First-principles data

According to RS-DDH+SOC, KZnSb in P6_3/mmc has a calculated band gap of 1.0 eV.